Simulation summary

Compound & Space group & System & Theory & Remark & Result \\
\hline
CaSi2 & R-3m & Ca vacancy & GGA-PBEsol & the same calculation in r2SCAN missed its lab check on diffusion in compounds; a lower path may exist & c-axis migration barrier 5.21 eV; Q∥c (formation plus migration), stoichiometric crystal at 300 °C 6.24 eV \\
intermetallic Al₃Sc & Pm3̄m & vacancy-mediated aluminum self-diffusion, host-atom diffusion & r²SCAN & not checked against measurements; activation energies built on it missed their lab check & 3D migration barrier 1.05 eV \\
C54 TiSi₂ & Fddd & vacancy-assisted diffusion of substitutional niobium on titanium sites, path: the lowest for long-range travel & r²SCAN & not checked against measurements & diffusion barrier 4.76 eV \\
zinc-blende InP & F4̄3m & vacancy-assisted diffusion of substitutional titanium on indium sites, path: the lowest for long-range travel, charge -2 & HSE06 & - & diffusion barrier 1.57 eV \\
diffusion of the Si self-interstitial along the coincidence interface of Pnma NiSi(010) with two sheets of graphene & - & coincidence lattice of 4:21 surface meshes, azimuthal rotation 12.6°, graphene strained by 2.4% and 1% & r2SCAN+rVV10 & the same calculation in r2SCAN missed its lab check; an idealized interface & ΔE_m ([100]) 0.67 eV; ΔE_m ([001̄]) 0.67 eV \\
Cu2O & Pn-3m & Na migration by the interstitial mechanism, path: the lowest for long-range travel, charge +1 & HSE06 & not checked against measurements & diffusion barrier 0.16 eV; migration volume (positive if pressure raises the barrier) 1.5 Å³; lowest slope of migration energy vs. tensile biaxial strain in the (001) plane among hop orientations -18 meV/%; biaxial strain sensitivity of the activation energy for migration, (001) plane, tension positive, signed maximum over orientations 27 meV/%; lower limit over orientations of the slope of hopping barrier versus tensile strain, uniaxial loading along [110] -24 meV/%; max. dE_m/dε over orientations (uniaxial stress ∥ [110], tensile ε > 0) 15 meV/% \\
wurtzite GaN & - & Liᵢ diffusion, path: the lowest for long-range travel along one line, charge +1 & HSE06 & not checked against measurements & diffusion barrier 1.17 eV; migration volume (positive if pressure raises the barrier) 1.5 Å³; slope of migration energy vs. tensile biaxial strain in the (001) plane -91 meV/%; strain sensitivity of the diffusion (migration) barrier, ∂E_m/∂ε, uniaxial stress along [100], tension positive -31 meV/% \\
Co adatom on Si-terminated fluorite CoSi2(311) & - & non-reconstructed surface, lowest-γ termination & r²SCAN & this method missed its lab check on pure metals' adatoms; its lowest form is Si vacancy plus Si adatom plus Co adatom; a lower path may exist; this ideal face wouldn't be stable in equilibrium & hopping barrier across [01̄1] 1.82 eV; sum of formation and migration energies for diffusion across [01̄1], stoichiometric composition at 300 °C 2.31 eV; saddle-point energy for hopping across [01̄1], referenced to the unreconstructed defect 1.77 eV \\
molybdenum nitride MoN & Pnma & vacancy-mediated migration of nickel, on the Mo site, paired with a V_Mo, axes b < c < a & HSE06 on r2SCAN geometries & not checked against measurements; the perfect host can distort, which makes this less sure; a hybrid on so coarse a k-mesh is unreliable in a metal; activation energies built on it missed their lab check & migration barrier E_m (∥ [010]) 1.94 eV \\
WSi2 & I4/mmm & Cu migration by the vacancy mechanism, on W's site, paired with a vacancy of W & optB86b-vdW on r2SCAN geometries & not checked against measurements; an upper bound; activation energies built on it missed their lab check & barrier to migration parallel to the (001) plane 6.55 eV; E_m (3D), upper bound 7.03 eV; energy of the highest solute–vacancy exchange transition state above the lowest-energy solute–vacancy pair 2.20 eV \\
zircon-type ZrSiO₄ & - & Cuᵢ diffusion, path: the lowest for long-range travel along one line, charge +1 & GGA-PBEsol & not checked against measurements & diffusion barrier 0.04 eV; migration volume (positive if pressure raises the barrier) 0.4 Å³; slope of migration energy vs. tensile biaxial strain in the (001) plane -12 meV/%; lower limit over orientations of the slope of hopping barrier versus tensile strain, uniaxial loading along [100] -8 meV/%; max. dE_m/dε over orientations (uniaxial stress ∥ [100], tensile ε > 0) -3 meV/% \\
diffusion of the Si self-interstitial along the Σ5 (310)[001] symmetric tilt grain boundary in fluorite NiSi2 & - & - & r²SCAN & not checked against measurements; the defect's lowest form includes an antisite, and might come apart & ΔE_m ([001]) 1.19 eV \\
niobium nitride Nb₂N & P3̄1m & Siᵢ diffusion & HSE06 on r2SCAN geometries & not checked against measurements; a lower, disordered structure isn't counted; a hybrid on so coarse a k-mesh is unreliable in a metal & barrier to migration parallel to the (001) plane 2.62 eV \\
bcc Mo & - & vacancy-assisted diffusion of substitutional vanadium on molybdenum sites, path: the lowest for long-range travel & r²SCAN & - & diffusion barrier 1.51 eV \\
zirconium carbide ZrC & Fm3̄m & Cuᵢ diffusion & PBEsol on r2SCAN geometries & not checked against measurements & 3D migration barrier 1.34 eV; formation energy of the highest transition state for Cu migration, referenced to bulk Cu 6.26 eV \\
surface Pd vacancy on Pd-terminated Pd₂Si(101̄1) (Fe₂P structure) & - & non-reconstructed surface, lowest-γ termination & GGA-PBEsol & the same calculation in r2SCAN missed its lab check on pure metals' adatoms; a lower path may exist; the crystal distorts easily, so it may depend on the cell; the path runs obliquely to this direction & migration energy E_m for motion along [010] 1.89 eV; effective diffusion barrier along [010], formation energy plus migration barrier, stoichiometric crystal at 300 °C 2.21 eV; hopping barrier across [010] 1.89 eV; sum of formation and migration energies for diffusion across [010], stoichiometric composition at 300 °C 2.21 eV \\